Simulation summary

crystal & symmetry & system & method & remark & result & measured \\
\hline
(001)-oriented RhLaSi surface & P2$_{1}$3, No. 198 & 9.5 Å film & r2SCAN & - & electron work function 3.2 eV & - \\
Ag$_{2}$YSr$_{2}$ & P4/mbm, No. 127 & Cd substituting for Ag, 1 in 12 & PBEsol & - & energy of substitution 0.0 eV & - \\
In5AlAs3Sb3 & Pm & neutral H interstitial, 24-atom cell, from the pure elements & PBEsol & - & formation energy 1.0 eV & - \\
MnRuSr$_{4}$O$_{8}$ & Cmmm, No. 65 & S substituting for O (next to 1 Mn), 1 in 16 & HSE06 & not the ground state & electronic density of states near the Fermi level (within about 0.4 eV) 0.062 states/eV per atom; M$_{tot}$ per cell 13.36 μ_B; maximum local spin moment 3.304 μ_B & - \\
FrNaH2 & P4/nmm & (100) surface, 9.0 Å film & r²SCAN+SOC & - & surface energy σ 0.2 J m⁻² & - \\
Ca3Mg2Au3 & P63/mcm & neutral Au vacancy, 32-atom cell & r2SCAN & - & mean outward NN displacement Δr around the defect 0.029 Å; greatest distance moved by any host atom 0.304 Å & - \\
4H(a)-tantalum diselenide & - & vanadium substituting for Ta (site 1 of 3), 1 in 12 & r²SCAN+D3(BJ) & - & maximum local spin moment 1.744 μ_B & - \\
rutile SnO2 & P42/mnm & Cd substituting for Sn, 1 in 8 & LDA & doubtful: the moment doesn't fit the electron count, so bands are partly filled on this k-mesh & calculated width of the largest electronic gap close to E$_{F}$ 0.721 eV; calculated highest occupied to lowest unoccupied eigenvalue gap 0.000 eV & undoped SnO2 (P42/mnm): band gap 3.6 eV (bulk) \\
MnFe2Co2 & Fmmm & - & PBEsol+DMFT & - & highest long-lived on-site d-electron moment in the paramagnetic (PM) phase 2.866 μ_B; largest unscreened (instantaneous) d-shell local moment 3.247 μ_B & - \\
Pd$_{3}$RuSi$_{3}$Ge & Pm, No. 6 & - & PET-MAD-S 1.6 (machine-learned potential) & - & polycrystalline transverse sound velocity 2.786 km/s; θ$_{D}$^el 378.8 K & - \\
potassium μ-oxo-bis(pentachlororuthenate(IV)) & I4/mmm, No. 139 & Ca substituting for K (12-fold site), 12.5% Ca & HISS & doubtful: the cells may be in different spin or electronic states, so their differences needn't come from the stated change & calculated width of the largest electronic gap close to E$_{F}$ 1.814 eV; calculated highest occupied to lowest unoccupied eigenvalue gap 1.814 eV & - \\
(110)-oriented Ni$_{3}$Ti$_{5}$ surface & P4/mmm, No. 123 & 4.2 Å film & PBEsol & - & electronic density of states near the Fermi level (within about 0.2 eV) 1.341 states/eV per atom & - \\
(10-10)-oriented CuCoRu surface & P-3m1, No. 164 & 6.7 Å film & HSE12 & doubtful: the run may have ended in a false, metastable or unconverged electronic or spin state & electron work function 4.3 eV & - \\
orthorhombic perovskite strontium zirconium oxide & Pnma, No. 62 & P substituting for O (site 2 of 2), 4.17% P & HISS & - & calculated highest occupied to lowest unoccupied eigenvalue gap 2.202 eV; M$_{tot}$ per cell 1 μ_B; maximum local spin moment 0.507 μ_B & - \\
InY$_{8}$Se$_{4}$ & I4/m, No. 87 & - & PBEsol & - & cell volume per atom 26 Å³ per atom & - \\
(11-20)-oriented CdK$_{2}$Rb$_{2}$P$_{2}$ surface & R-3m, No. 166 & 5.8 Å film & r²SCAN+D3(BJ) & - & surface energy σ 0.3 J m⁻² & - \\
ZrTi2VN4 & R-3m & S substituting for N (next to 3 Ti and 3 Zr), 1 in 16 & r2SCAN & - & lattice parameter a 3.084 Å; unit cell dimension c 30.17 Å; doped-site bond distance d$_{avg}$, averaged over the 6 nearest neighbours 2.410 Å; ΔV$_{atom}$/V$_{atom}$ 4.728 % & - \\
(100)-oriented Ga$_{2}$NiRhLa surface & P4/nmm, No. 129 & 4.3 Å film & r2SCAN & doubtful & electronic density of states near the Fermi level (within about 0.2 eV) 0.462 states/eV per atom & - \\
Zr2TiAl & Fm-3m & (110) surface, 7.2 Å film & r²SCAN+D3(BJ)-ATM & - & electron work function 4.0 eV & - \\
(110)-oriented Ag$_{4}$CoSc$_{5}$ surface & P4/mmm, No. 123 & 9.2 Å film & LDA & - & net magnetic moment μ 0.0 μB per atom & - \\
(100)-oriented Mo$_{3}$Ti surface & Cmmm, No. 65 & 9.4 Å film & LDA & - & calculated E$_{gap}$ 0.0 eV & - \\
AlHg$_{2}$CuSe$_{4}$ & Pmn2$_{1}$, No. 31 & - & PBEsol & - & cell volume per atom 25 Å³ per atom & - \\
GaPt$_{2}$Mg & Fmmm, No. 69 & - & rev-vdW-DF2 & - & electronic density of states near the Fermi level (within about 0.4 eV) 0.254 states/eV per atom & - \\
InAl3N4 & Pm & neutral N vacancy (site 6 of 8), 32-atom cell, from the pure elements & PBEsol & - & formation energy 4.6 eV & - \\